Calculated properties

With linear response in r2SCAN, we obtain for Sc3SeS2 [P63/mmc] (spin-orbit: if heavy) an electron-phonon coupling λ in r2SCAN, with any correction for spin-orbit coupling of 0.62.
Calculations on Al1 Rh1 Sc2 [P4/mmm] with linear response in r2SCAN yield an electron-phonon coupling λ in r2SCAN, with any correction for spin-orbit coupling of 0.59.
Calculations on Ru1 Ti3 [Immm] with linear response in r2SCAN yield an electron-phonon coupling λ in r2SCAN, with any correction for spin-orbit coupling of 0.69.
Calculations on As1 Sc5 Se5 [C2/m] with linear response in r2SCAN yield an electron-phonon coupling λ in r2SCAN, with any correction for spin-orbit coupling of 0.24.
Calculations on Al1 Ge1 Ti1 [Cmcm] with linear response in r2SCAN yield an electron-phonon coupling λ in r2SCAN, with any correction for spin-orbit coupling of 0.31.
Calculations on Ge1 Pd2 [I4/mmm] with linear response in r2SCAN yield an electron-phonon coupling λ in r2SCAN, with any correction for spin-orbit coupling of 0.27.
Calculations on Ca1 Rh1 Sr2 [Pnma] (spin-orbit: if heavy) with linear response in r2SCAN yield an electron-phonon coupling λ in r2SCAN, with any correction for spin-orbit coupling of 0.15.